According to HSEsol, Sc2RhZn (P4/mmm) has a density of states within about 0.2 eV of the Fermi energy of 0.303 states/eV per atom.